According to PBEsol on r2SCAN geometries, Ti on the Si site in niobium disilicide (#180) (remark: not checked against measurements) has a dissolution energy of Ti with elemental bulk Ti and Si as reference states of 1.20 eV.

According to PBEsol on r2SCAN geometries, Sc on the Ti site in titanium disilicide (#70) (remark: not checked against measurements) has a dissolution energy of Sc with elemental bulk Sc and Ti as reference states of 0.83 eV.

At the optB86b-vdW on r2SCAN geometries level, a Pd interstitial in iridium dioxide (#136) (remark: not checked against measurements) shows a Pd defect formation energy (reference: elemental bulk Pd) of 5.22 eV.

At the optB86b-vdW on r2SCAN geometries level, Pd on the Al site in Ru<sub>2</sub>Al<sub>3</sub> (#139) (the lowest of the inequivalent sites) (remark: not checked against measurements) shows a dissolution energy of Pd with elemental bulk Pd and Al as reference states of 1.53 eV.